Calculated properties

crystal & case & method & remark & vertical photoionization energy for hole emission from charge state +1 [eV] \\
\hline
bixbyite In2O3 & silver replacing indium (AgIn), on the In site with 6 O neighbours at a mean 2.19 Å, net spin 1 μB at charge +1 and 0 μB at charge 0, in a metastable form at charge +1 & r2SCAN & the host also self-traps holes; such energies were too low in their lab check & 1.08 \\